r2SCAN-D4//PBE0-D3(BJ) predicts that the gas-phase reaction Si(OH)(OtBu)3 → Si(OtBu)3 + OH (remark: not checked against measurements) has a bond dissociation enthalpy at 298 K of 549.8 kJ/mol. ωB97M-V//PBE0-D3(BJ) predicts that the gas-phase reaction SnCl(NH2)3 → SnCl(NH2)2 + NH2 (remark: not checked against measurements) has a bond dissociation enthalpy at 298 K of 306.1 kJ/mol, a Gibbs energy of reaction at 298 K and 1 bar of 255 kJ/mol, a Gibbs energy of reaction at 500 K and 1 bar of 219 kJ/mol and a Gibbs energy of reaction at 700 K and 1 bar of 185 kJ/mol.